DFT results

RPA@r²SCAN run on O (No. 67) finished: relative total energy (C2/m phase taken as zero) = 201.6 meV per atom
SCC-DFTB (tight binding) run on lonsdaleite (C) (P63/mmc) finished: relative total energy (C2/m phase taken as zero) = -265.0 meV per atom
LDA run on AsSb (Fm-3m) (remark: doubtful: it includes the strain energy of another functional's geometry) finished: relative total energy (C2/m phase taken as zero) = 17.09 meV per atom
LDA run on SbS2 (Pa-3) (remark: doubtful: it includes the strain energy of another functional's geometry) finished: relative total energy (C2/m phase taken as zero) = 223.6 meV per atom
r²SCAN+rVV10 run on PdZr2Si2 (No. 71) (remark: doubtful: it includes the strain energy of another functional's geometry) finished: relative total energy (C2/m phase taken as zero) = 12.77 meV per atom
RPA@r²SCAN run on Nb3Cr (P4/mmm) finished: relative total energy (C2/m phase taken as zero) = -17.55 meV per atom
LDA (VWN) run on BiI (No. 221) (remark: doubtful: it includes the strain energy of another functional's geometry) finished: relative total energy (C2/m phase taken as zero) = 441.9 meV per atom
vdW-DF2 run on fluorite-type SiO2 (Fm-3m) finished: relative total energy (C2/m phase taken as zero) = 1057 meV per atom